{"compound": "MoOCl₃···CH₃ pre-reaction complex for gas-phase abstraction leading to MoOCl₂ + CH₃Cl", "system": "triplet", "method": "r2SCAN-D4//ωB97X-D3(BJ)", "remark": "not checked against measurements", "enthalpy at 298 K relative to the separated reactants [kJ/mol]": -36.1}
{"compound": "In-Zn-O in the amorphous phase (In:Zn at. ratio 5:1)", "system": "In atom (bonded to 6 O; 2.80 Å from the defect) at interstitial H (charge +1; as a hydroxyl; nearest metals In at 2.4 Å, In at 2.5 Å, In at 2.6 Å, In at 2.8 Å and In at 3.3 Å)", "method": "HSE06 on r2SCAN geometries", "remark": "such values missed their lab check, which had only other elements; a learned potential made the glass", "quadrupole coupling C_Q of ¹¹⁵In [MHz]": 260}
{"compound": "reaction AlH(CH3)2* → Al(CH3)2* + H* on Al-terminated θ-CuAl2(001) precovered with 2.2 acac per nm²", "system": "1.83 nm² cell, acac: acetylacetonate", "method": "rev-vdW-DF2", "remark": "this method missed its lab check on clean surfaces' barriers; the surface itself rearranges; the layer rearranges into a lower form than its reference; the layer has a lower arrangement that the search missed; counts from the reactant's rearranged layer", "activation barrier from the adsorbed reactant [eV]": 0.51}
{"compound": "B3 AlAs", "system": "W at an interstitial site (Wᵢ), in the growth that favours it most, with chemical potentials relative to the elements of 0 eV for W", "method": "r2SCAN with HSE06 band edges", "remark": "a lower state may be missing; the defect may not keep this charge in a larger cell; not checked against measurements", "formation energy with Fermi level at valence band top (charge -1) [eV]": 6.99}